{"formula": "GaPt2Co4Fe", "sg": "Amm2, No. 38", "xc": "DFT-r2SCAN", "magnetization M [μ_B/atom]": 1.32}
{"formula": "Cu3Cr3Nb4", "sg": "P-3m1, No. 164", "xc": "DFT-r2SCAN", "magnetization M [μ_B/atom]": 0.00}
{"formula": "Fr3OI", "sg": "Pm-3m, No. 221", "xc": "DFT-r2SCAN", "magnetization M [μ_B/atom]": 0.00}
{"formula": "inverse spinel Fe2MnO4", "sg": "P4122, No. 91", "observed": "Fe2MnO4 (spinel, Fd-3m): saturation moment per atom 0.657 μB (0 K)", "xc": "r²SCAN+U", "magnetization M [μ_B/atom]": 0.71}
{"formula": "Co2FeMo6B6", "sg": "Immm, No. 71", "xc": "DFT-r2SCAN", "magnetization M [μ_B/atom]": 0.00}
{"formula": "VMg5O6", "sg": "P-3m1, No. 164", "xc": "r²SCAN+U", "magnetization M [μ_B/atom]": 0.00}
{"formula": "ZnY2As2Se", "sg": "R3m, No. 160", "xc": "r²SCAN+rVV10", "magnetization M [μ_B/atom]": 0.00}
{"formula": "Li3PO4", "sg": "I-42m", "xc": "DFT-r2SCAN", "magnetization M [μ_B/atom]": 0.00}
{"formula": "ZnFe6", "sg": "C2/m, No. 12", "xc": "DFT-r2SCAN", "remark": "the magnetic order is undecided", "magnetization M [μ_B/atom]": 2.27}
{"formula": "MgV2Se3", "sg": "P-6m2", "xc": "r²SCAN+rVV10", "magnetization M [μ_B/atom]": 0.00}
{"formula": "Zn3O2", "sg": "Pmc21, No. 26", "xc": "DFT-r2SCAN", "magnetization M [μ_B/atom]": 0.00}
{"formula": "IrSr2O3", "sg": "Immm, No. 71", "xc": "DFT-r2SCAN", "magnetization M [μ_B/atom]": 0.00}
{"formula": "Mo3IrTe5", "sg": "P1, No. 1", "xc": "r²SCAN+rVV10", "magnetization M [μ_B/atom]": 0.00}
{"formula": "W2Cr2NaOF11", "sg": "C2, No. 5", "xc": "r²SCAN+U", "magnetization M [μ_B/atom]": 0.00}
{"formula": "Sn3Zn11Ge4Sb2Te10", "sg": "P3m1, No. 156", "xc": "r²SCAN+rVV10", "magnetization M [μ_B/atom]": 0.00}
{"formula": "Bi3ScIr4O14", "sg": "R-3m", "xc": "DFT-r2SCAN", "remark": "the magnetic order is undecided", "magnetization M [μ_B/atom]": 0.00}
{"formula": "W4Ti3B8", "sg": "P42mc, No. 105", "xc": "DFT-r2SCAN", "magnetization M [μ_B/atom]": 0.00}
{"formula": "Mn2Ti", "sg": "R-3m, No. 166", "xc": "DFT-r2SCAN", "magnetization M [μ_B/atom]": 0.61}
{"formula": "V2O5", "sg": "I-42d, No. 122", "xc": "r²SCAN+rVV10", "magnetization M [μ_B/atom]": 0.00}
{"formula": "Cr6C", "sg": "P4/mmm, No. 123", "xc": "DFT-r2SCAN", "magnetization M [μ_B/atom]": 0.23}
{"formula": "CoLaSi2", "sg": "Cmcm, No. 63", "xc": "DFT-r2SCAN", "remark": "the magnetic order is undecided", "magnetization M [μ_B/atom]": 0.00}
{"formula": "MoTiSi2", "sg": "Pmc21, No. 26", "xc": "DFT-r2SCAN", "magnetization M [μ_B/atom]": 0.00}
{"formula": "W3Ni", "sg": "P21/m", "xc": "DFT-r2SCAN", "magnetization M [μ_B/atom]": 0.00}
{"formula": "WO3", "sg": "P6mm, No. 183", "xc": "r²SCAN+U", "magnetization M [μ_B/atom]": 0.00}